At the DFT (r2SCAN) level, a (110) slab of HfAu₂Zn [#225] (film thickness 4.6 Å) shows an E_vac − E_F of 4.40 eV.

At the BLYP level, the (100) surface of FePd3 [I4/mmm] (5.8 Å film) shows an E_vac − E_F of 4.31 eV.

According to DFT (PBEsol), a (110) slab of PtAu₃ [#47] (film thickness 11.6 Å) has an E_vac − E_F of 5.47 eV.

At the MS-B86bl level, the (10-10) surface of HfOsAs [P-62m] (22.5 Å film) shows an E_vac − E_F of 3.73 eV.